{"compound": "SrUVO6", "space_group": "P312", "method": "r²SCAN+U", "magnetic moment per atom [μB/atom]": 0.11}
{"compound": "TmMn4Al8", "space_group": "I4/mmm", "method": "r2SCAN meta-GGA", "remark": "4f moments left out", "logarithmic derivative of the magnetic moment with respect to volume": 1.49, "modulus of hydrostatic compression [GPa]": 97.3}